Task: estimate the HSE06 result for C15 Co2Ta.
Answer: spin moment of Co 1.94 μB